{"formula": "SnTiS2Se2", "sg": "P2/m", "case": "substitutional Nb on the Sn site, 1 of 4 replaced", "xc": "rev-vdW-DF2", "substitution energy [eV]": -2.3}
{"formula": "ordered Hf0.5Ti0.5N", "sg": "P4/mmm", "case": "substitutional C on the N site (next to 2 Hf and 4 Ti), 1 of 16 replaced", "xc": "PBEsol", "density of states within about 0.4 eV of the Fermi level [states/eV per atom]": 0.390}
{"formula": "WSSe", "case": "freestanding sheet", "xc": "HSE06", "remark": "doubtful", "ionization potential [eV]": 6.2}
{"formula": "Ge2ZrTiO8", "sg": "P2", "xc": "MACE-MPA-0 (machine-learned potential)", "volume [Å³ per atom]": 12}
{"formula": "Fe4InAgO8", "sg": "I-4m2", "case": "neutral O interstitial, 28-atom supercell", "xc": "PBEsol", "largest shift of a host atom [Å]": 1.323}
{"formula": "GeSi5N8", "sg": "I-4", "case": "neutral Si vacancy (site 2 of 2), 28-atom cell", "xc": "PBE", "net spin moment of the cell [μB]": 4, "largest spin moment on one atom [μB]": 0.436}
{"formula": "(11-20) ordered AlAs0.5Sb0.5 surface", "sg": "P3m1", "case": "8.4 Å thick layer", "xc": "PBEsol", "surface energy [J/m²]": 0.6}
{"formula": "(001) rutile titanium dioxide surface", "case": "4.4 Å thick layer", "xc": "r2SCAN", "remark": "doubtful: it includes the strain energy of another functional's geometry", "surface energy [J/m²]": 2.3, "experiment": "TiO2 (rutile, P42/mnm): mean surface energy 2.2 J/m² (calorimetry)"}